## NiAl(110)/SiO2(0001) coincidence interface (α-quartz, O-terminated), W on Ni site, solute substitution for Ni at a distance of 1.7 Å from the interface plane, one solute per 1.74 nm², 15:8 surface-cell coincidence, 30° rotation, strain on SiO2 2.9% and 0.8%
DFT-r2SCAN results
remark: not checked against measurements; an idealized interface, with no sites tried inside the SiO2; the partner has distorted
ΔE_seg from a substitutional site in bulk NiAl (negative = attractive): -0.71 eV